First-principles data

LDA gives a sulfur-for-phosphorus substitution in WC-type MoP (doped with 25% sulfur) an electronic density of states near the Fermi level (within about 0.4 eV) of 0.372 states/eV per atom.